Computed values

[PBEsol] tetragonal Tl₂Te₅ [I4/m, no. 87]: cell parameter a = 7.953 Å, c-axis length = 7.383 Å, ρ_calc = 7.445 g/cm³, average nearest-neighbor distance = 2.911 Å, shortest bond length from Tl to its first coordination sphere = 2.895 Å, distance from thallium to the furthest atom in its first coordination sphere = 2.895 Å
[PBEsol] rhombohedral InAlO₃ [R3m, no. 160]: G_Hill = 88.61 GPa, E_Hill = 231.2 GPa, second-order elastic constant C11 = 303.2 GPa, second-order elastic constant C12 = 156.5 GPa, second-order elastic constant C13 = 132.1 GPa
[PBEsol] W2MoSi6 [C222], +1.5% biaxial strain in the (001) plane: strain-induced change in total energy = 7.722 meV atom⁻¹, mean in-plane normal stress in the tension-positive convention = 6.097 GPa
[PBE] Ti2Sn2TeS3Se4, sheet, on the lattice of Hf2Sn2TeS3Se4 (remark: doubtful): electron affinity = 5.6 eV
[r²SCAN] monoclinic HfTi₂RuO₈ [Pm, no. 6]: maximum spin magnetic moment on a single atom = 1.105 Bohr magnetons
[PBEsol] tetragonal Zr₂CdP₂ [P4mm, no. 99], at 10 GPa: cell parameter a = 4.285 Å, c-axis length = 5.818 Å, ρ_calc = 5.546 g/cm³, average nearest-neighbor distance = 2.482 Å
[BLYP] Mg3CdO4 [Pm-3m], -2% biaxial strain in the (001) plane: average electron effective mass = 0.25 m0
[rev-vdW-DF2] trigonal Ge₂SbGaTe₅ [P3m1, no. 156], +1.5% biaxial strain in the (0001) plane: ε_zz (z normal to the (0001) plane) = -1.766 %
[PBEsol] La5N4As [C2/m]: ρ_calc = 6.731 g/cm³, average nearest-neighbor distance = 2.565 Å, cell parameter a = 12.49 Å, unit cell dimension b = 3.755 Å, c-axis length = 9.871 Å, conventional-cell β = 118.4 degrees
[PET-OMat-S (machine-learned potential)] tetragonal TiMoAl₂ [P4/mmm, no. 123]: V/N = 16 Å3/atom
[SevenNet-l3i5 (machine-learned potential)] Ni3CuAl4 [R-3m], -1% biaxial strain in the (0001) plane: V/N = 12 Å3/atom
[GFN1-xTB (tight binding)] Mo2S3Se [Pmn21], -1.5% biaxial strain in the (010) plane (remark: doubtful: it relaxed to a cell whose proportions differ from the given one's by over 8%): calculated lowest direct band-gap energy E_dir = 1.043 eV
[LDA] orthorhombic SrCaAsI [Pmm2, no. 25] (remark: without LO-TO splitting): maximum zone-center phonon frequency (no LO-TO splitting) = 252 1/cm
[LDA] 1T-VS₂ [P3̄m1, no. 164], on the lattice of CrS2 (remark: doubtful): near-Fermi-level density of states (DOS, window half-width ≈ 0.2 eV) = 0.734 states/eV per atom, spin polarization near the Fermi level = 13.24 %
[vdW-DF2] hexagonal Li₃Bi [P6₃/mmc, no. 194]: calculated bandgap = 0.8 eV [lab value: Li3Bi (Fm-3m): band gap 0.7 eV (thermal gap)]
[PBE] orthorhombic Mo₂RuCoSi₂ [Pmmm, no. 47], -2.4% biaxial strain in the (001) plane: cell parameter a = 3.750 Å, unit cell dimension b = 4.022 Å, c-axis length = 6.012 Å, ρ_calc = 7.474 g/cm³, average nearest-neighbor distance = 2.411 Å, shortest bond length from Si to its first coordination sphere = 2.369 Å